First-principles data

Task: estimate the DFT-PBEsol result for cubic Y₄P₃S [Pm3̄m, #221].
Answer: formation enthalpy -1.86 eV/atom